interstitial O₂ molecule in amorphous In-Ga-Zn oxide (In:Ga:Zn = 1:3:6), at a site beside a void where it rests at charge 0 as a triplet O2 molecule, with O bonded to Zn at 2.43 Å, and O bonded to no metal | DD-PBE0 (remark: a learned potential made the glass; not checked against measurements, and a related check on crystals missed; one site in one model) | U_eff: 0.60 eV
Si(110), with one F on each top Si atom, etch step (*Si)(*SiF)2SiF + HF(g) → (*SiF)2SiF2 + *SiH (HF breaking the Si-Si back bond), 1.25 nm² cell | RPBE//r2SCAN+rVV10 (remark: r2SCAN+rVV10 missed its lab check on barriers) | activation barrier relative to the adsorbed reactants: 1.77 eV | transition-state energy relative to the separated reactants: 1.84 eV | reverse activation barrier: 2.24 eV | overall activation barrier ΔE‡ (largest uphill difference between any state and a subsequent one): 1.84 eV
OH-terminated 4H-SiC(0001) (one OH per surface Si atom), tetrakis(dimethylamido)hafnium adsorbed, 0.98 nm² cell | r2SCAN+rVV10 (remark: on the hexagonally stacked one of this polytype's two terraces) | adsorption-induced change in cell dipole moment, positive with the positive end outward: 0.25 e Å | ZPE correction to E_ads: 0.08 eV | entropy change upon adsorption within the harmonic approximation, T = 250 °C, p = 1 bar: -271 J/(mol K)
Co at the Σ11 [1-10] symmetric tilt grain boundary with (113) boundary plane in fcc Rh, substituting for Rh, 2.78 solute atoms per nm² | LDA + Landauer transport (remark: the same calculation in r2SCAN missed its lab check on pure metals' clean boundaries; what a magnetic solute adds depends strongly on the functional; may not be converged) | specific resistance for spin-up electrons: 0.521 fΩ m² | spin-down RA product: 0.454 fΩ m²
(001) silicon with Hf₀.₅Zr₀.₅O₂ over an interlayer of SiO₂, Si atom (bonded to 3 O at 1.62 to 1.67 Å and 1 Si at 2.51 Å; 1.4 Å from the defect's centre; 2.4 Å into the amorphous SiO2 from the Si/SiO2 interface at the channel's upper face) at an O vacancy (charge 0; 2.2 Å into the amorphous SiO2 from the Si/SiO2 interface at the channel's upper face) in a stack | PBEsol ΔSCF on HSE06 geometries (remark: atoms' shifts narrowly missed their lab check; one small model of the interface; the frozen core made Si's shifts 12% too large in test molecules; includes this model's interface dipole) | Si 2p binding energy shift with respect to the average in the interior of defect-free silicon: 2.89 eV | initial-state Si 2p CLS vs. the mean line of the defect-free Si interior: 1.45 eV | final-state relaxation part of the Si 2p chemical shift vs. the average line inside defect-free silicon: 1.44 eV
SiHMe3 adsorbed on a free monolayer of h-BN, coverage 0.74 per nm², intact | RPBE-D3//r2SCAN+rVV10 (remark: not checked against measurements) | E_slab+ads − E_slab − E_ads,free: -0.34 eV
antipolar orthorhombic (Pbca) Hf0.5Zr0.5O2 with Mn on 6.25% of the cation sites and compensating vacancies on 3.12% of the O sites, stress-free, one quasi-random Hf15Zr15Mn2O62 cell | DFT-PBEsol (remark: not checked against measurements) | minimum pseudocubic lattice parameter: 4.998 Å | median of the three pseudocubic lattice parameters: 5.081 Å | longest cell edge in the pseudocubic setting: 5.227 Å
OH/H₂O-terminated GaN(0001) (3:1 ratio, all surface Ga atoms capped), band of the rock of OH2 bonded to Ga (3 modes per cell), 1.0 nm² cell | DFT-PBEsol (remark: not checked against measurements; the slab has an unscreened polarization field; rough, from few k-points) | per-cell infrared absorption intensity summed over x and y in the surface plane: 840 km/mol
Ir(111) surface carrying 11.8 adsorbed sulfur atoms per nm², with no termination before adsorption, 0.76 nm² cell | rev-vdW-DF2//r2SCAN+rVV10 (remark: a rebuilt layer, which a real surface needn't reach; r2SCAN+rVV10 missed its lab check on level shifts) | WF: 4.98 eV | work function change upon surface modification: -0.79 eV
SiHCl3 adsorbed on a free sheet of graphene, coverage 0.77 per nm², intact | r2SCAN+rVV10 (remark: not checked against measurements) | E_slab+ads − E_slab − E_ads,free: -0.37 eV
near-interface dangling-bond defect on a Si atom bonded to three O atoms, in SiO₂ on (111) silicon (model 2), 1.2 Å into the amorphous SiO2 from interface 1, Fermi level at the VBM of Si, against H2 molecules | DFT (r2SCAN) (remark: one site in one model; not checked against measurements) | formation energy of the charge state +1 defect from the hydrogen-passivated site: 1.94 eV | formation energy of the charge state 0 defect from the hydrogen-passivated site: 1.90 eV
HCN* dissociation to CH* + N* on N/Ru(0001) with an initial coverage of 5.9 N atoms/nm², 1.02 nm² cell | RPBE//rev-vdW-DF2 (remark: the barrier may be too high, as the path starts above the reactants' lowest state) | energy barrier for the surface reaction from the adsorbed initial state: 1.18 eV | reverse barrier referenced to the products adsorbed separately: 1.52 eV | TS energy shift, covered minus clean surface, gas-referenced: 1.38 eV